Computed values

Compound  Space group  Functional  ħω_p (intraband, unscreened) [eV]  Minimum unscreened plasma energy over polarizations [eV]  Lowest volume plasmon energy E$_{p}$ [eV]  Quasi-static Q$_{LSPR}$ (−ε$_{1}$/ε$_{2}$) at 633 nm  Solar absorptance at zero transmittance [%]  Visible light transmission (VLT) through a 10 nm film [%]
Ca2 La1 Zn2  No. 127  r2SCAN meta-GGA  3.27  2.82  10.84  0.60  39  34